Formula & Space group & System & Method & Remark & Equilibrium activation energy of diffusion by Ir vacancies, from its most stable site (Ir-rich) [eV] & Equilibrium activation energy of diffusion by Ir vacancies, from its most stable site (O-rich) [eV] \\
\hline
Ir1 O2 & P4$_2$/mnm & dissolved Au, rich limits from the elemental reference phases or the onset of spontaneous vacancy formation, neglecting secondary compound phases & RPBE on r²SCAN geometries & the same calculation in r2SCAN missed its lab check; this route is in doubt & 5.98 & 4.15 \\